Simulation summary

W(110) with 3.5×10¹⁴ cm⁻² F adsorbed on the terrace, etch step *WO2F + *F → WO2F2(g) (the W is an adatom, and takes F from the terrace), 1.13 nm² cell
functional: rev-vdW-DF2//r²SCAN+rVV10
remark: not checked against measurements; other bonds change too
ΔE to the separated products: 3.84 eV
ΔE_rxn before desorption of the products: -0.05 eV
desorption energy (E_des) of the gas-phase product: 3.89 eV